DFT results

- tetragonal Ga2ZnCuRh4 [P4/mmm], Pb_Ga center (site 2 of 2), 1 in 8: vdW-DF2 (remark: doubtful: it includes the strain energy of another functional's geometry) ΔE_sub 1.70 eV
- tetragonal GaIr2Sr2Si [P4mm], neutral Ir_Ga center, 24-atom cell: r2SCAN+SOC electronic density of states near the Fermi level (within about 0.4 eV) 0.439 states/eV per atom
- rhombohedral GaLa2Te [R-3m]: MACE-MPA-0 (machine-learned potential) G_Hill 18.35 GPa, modulus of elasticity (Hill average) 48.35 GPa, elastic tensor component C11 63.14 GPa, elastic tensor component C12 26.73 GPa, elastic tensor component C13 37.59 GPa, elastic tensor component C33 70.71 GPa
- hexagonal In3AuCa3SiGe [P-6]: optB88-vdW (remark: doubtful: it includes the strain energy of another functional's geometry) enthalpy of mixing ΔH_mix from the P-62m end members Ca3AuIn3Ge2 and Ca3AuIn3Si2 0.076 meV per atom
- (0 0 1)-oriented cubic CmAs surface [Fm-3m], 14.5 Å film: PBEsol vacuum work function 3.91 eV
- orthorhombic In2AgSr [Cmcm], neutral V_Ag center, 32-atom cell: r²SCAN mean outward displacement of first-shell atoms from the defect site -0.072 Å, maximum atomic displacement in the host lattice 0.203 Å
- tetragonal Pd3Te4 [I4_1/amd], Ni_Pd center (4-fold site), 1 in 12: HSE06 electronic density of states near the Fermi level (within about 0.4 eV) 0.447 states/eV per atom
- (1 0 0)-oriented orthorhombic Sn2Ge3C surface [Imm2], 9.7 Å film: PBEsol vacuum work function 4.37 eV
- hexagonal IrMg3Ca2 [P6_3/mmc], La_Ca center, 1 in 12: PBEsol ΔE_sub -0.14 eV
- CaZnPb, (10-10) film, about 12 Å thick: PBEsol electronic density of states near the Fermi level (within about 0.2 eV) 0.436 states/eV per atom
- KTe [P63/mmc], (11-20) surface, 8.3 Å film: HSE06 calculated direct gap Eg,dir 1.577 eV
- Cd5ZnS3Te3 [Cm], neutral Te-on-Cd antisite (site 4 of 5), 36-atom cell, from the pure elements: LDA (remark: doubtful: it includes the strain energy of another functional's geometry) formation energy 2.20 eV
- RuCoNi3Ag3 [P1]: PET-OMat-S (machine-learned potential) enthalpy of mixing ΔH_mix from the Cm end members RuCo4Ag3 and RuNi4Ag3 -0.270 meV per atom
- hexagonal Ni3Ru5 [P-6m2]: SevenNet-0 (machine-learned potential) minimum optical phonon frequency ω_min at the Γ point (imaginary modes negative) 22.04 cm⁻¹
- cubic Sn2Ca6NS [Fm-3m]: MS-B86bl electronic density of states near the Fermi level (within about 0.4 eV) 0.476 states/eV per atom
- tetragonal SnYb2Ge2 [P4/mbm], neutral V_Ge center, 30-atom cell: r²SCAN (remark: doubtful: the average over energy may be far from the value at the Fermi level itself, and can even change the other way) electronic density of states near the Fermi level (within about 0.4 eV) 4.331 states/eV per atom
- (0 0 1)-oriented monoclinic Al2La8Ge surface [C2/m], 13.4 Å film: r²SCAN electronic density of states near the Fermi level (within about 0.2 eV) 0.946 states/eV per atom
- trigonal InAlW2O8 [P-3m1]: r²SCAN cell volume per atom 17.4 Å^3/atom
- CsMo3S3 [P63/m], (0001) surface, 4.4 Å film: r2SCAN+rVV10 γ_surf 1.07 J m⁻²
- tetragonal CdPb4S5 [I4/m]: PBEsol bulk modulus 60 GPa
- rhombohedral Y4CaSrS8 [R3m], neutral O_i center, 28-atom cell, from the pure elements: PBEsol formation energy -1.50 eV
- cubic In2Au [Fm-3m]: r²SCAN lattice parameter a 6.574 Å [measured: a = 6.515 Å (fluorite type)]
- hexagonal Al3InTe4 [P6_3mc], Si_Al center (site 2 of 3), 1 in 18: r2SCAN+rVV10 (remark: doubtful: the moment doesn't fit the electron count, so bands are partly filled on this k-mesh) total magnetic moment per cell 0.556 μB, highest spin magnetic moment among all atomic sites 0.045 μB
- monoclinic Ti2Si3Ge [C2]: PET-MAD-S 1.6 (machine-learned potential) enthalpy of formation -0.48 eV atom⁻¹